Hf3TiAl2C2 (P-3m1), +1.5% biaxial strain in the (0001) plane, other dimensions held / DFT (PBEsol) / density of states within about 0.4 eV of the Fermi level: 0.338 states/eV per atom / energy relative to the unstrained cell: 7.907 meV/atom / mean in-plane stress, positive in tension: 5.287 GPa
HfNb3Se5O3 (No. 25) / r2SCAN meta-GGA / density of states within about 0.4 eV of the Fermi level: 0.294 states/eV per atom